| Crystal | Symmetry | Theory | Resistivity × MFP, worst axis [×10⁻¹⁶ Ω m²] |
|---|---|---|---|
| Rh14IrZn | Amm2 | DFT (r2SCAN) | 9.68 |
| Ti2TaMo3 intermetallic | Cmmm | DFT (r2SCAN) | 5.89 |